Calculated properties

Task: estimate the DD-RSH-CAM result for Cl at the Se position (Cl_{Se}) in ordered GeSe0.75S0.25 (space group P-1, #2) (ordered alloy, Wyckoff position 2i, coordinated by 3 Ge at an average distance of 2.56 Å) (remark: this method missed its lab check).
Answer: (+1/−1) charge transition level above the VBM 1.26 eV and (+1/−1) charge transition level below the CBM 0.15 eV

Q: What does optB88-vdW//rev-vdW-DF2 give for the reaction Mo((CH3)3CN)2(N(CH3)2)2* → Mo((CH3)3CN)2(CH3NCH2)(N(CH3)2)* + H* on Mo(110) (remark: this method puts whole depositions too far uphill)?
A: The Δ_rE for separately adsorbed species is -0.86 eV.

Q: What does ωB97X-D3(BJ) give for the protolytic elimination of HCl from SiCl4 + N2H4 to form SiCl3NHNH2 in the gas phase?
A: The activation entropy at 298 K and 1 bar relative to the separated reactants on the singlet surface is -154.3 J/(mol K) and the ZPVE term in the enthalpy barrier for the singlet channel with respect to infinitely separated reactants is 3.2 kJ/mol.

In experiments on Si (Fd-3m), the defect level above the valence band is 0.35 eV (for Au, donor) and the defect level below the conduction band is 0.77 eV (for Au, 300 K, donor).
Q: What does hybrid DFT (HSE06) give for substitutional Au (Au_{Si}) in silicon (Si) (μ_tot(q = +1) = 2 μB, μ_tot(q = 0) = 1 μB) (remark: the spin is unsure)?
A: The (+1/0) charge transition level above the VBM is 0.25 eV and the (+1/0) charge transition level below the CBM is 0.88 eV.